rev-vdW-DF2 run on Zr4P3Cl2 [P-3m1] finished: magnetic moment = 0.00 μB per atom